DFT results

* interstitial H at the (100) twin boundary in monoclinic HfO2, most stable site, charge +1, one solute atom per 1.10 nm²: r2SCAN (remark: no finite-size charge correction) d_min(H-O) at the H solute 0.98 angstrom, Bader charge of the hydrogen solute 0.59 e, H solute Voronoi volume 8.6 Å³